BeBaSiSe₄ [Ama2], (0 1 0) surface; r2SCAN meta-GGA; surface energy 0.44 J/m²
MgNi2Sn [Fm-3m], (331) surface, no spin; r2SCAN meta-GGA; surface energy 1.27 J/m²